Computed values

hexagonal zirconium aluminum carbide Zr3Al3C5 (P6_3/mmc, hexagonal), H in an interstitial position (H_i)
functional: r2SCAN
single-atom hydrogen binding energy in the host: -0.83 eV
relaxation volume of one H interstitial: 3.8 Å^3
net cell magnetic moment change ΔM for one added H atom: 0.00 Bohr magnetons

orthorhombic WRh intermetallic (Pmma, orthorhombic)
functional: r2SCAN
shear modulus: 153 GPa
Young's modulus: 395 GPa

(221)-oriented triclinic TlAgPbAs2S5 surface (P-1, triclinic)
functional: r2SCAN
surface energy γ: 0.21 J m-2

Mn4Rh3Ga2 (P-1)
functional: r2SCAN
lowest antisite pair formation energy: 0.40 eV

monoclinic thallium cadmium telluride Tl2CdTe2 (P2_1/c, monoclinic), neutral Te vacancy (VTe), Te-rich
functional: r2SCAN+rVV10
formation energy: 1.93 eV

monoclinic CdC6O4N10H8 (C2/c, monoclinic)
functional: G0W0 from r2SCAN
calculated G₀W₀ quasiparticle band gap: 7.51 eV

(111)-oriented L12 Pt3In surface
functional: r2SCAN
surface energy γ: 1.42 J m-2

rhombohedral Ca2SeS (R-3m, rhombohedral)
functional: r2SCAN+rVV10
net magnetic moment μ: 0.00 μ_B/atom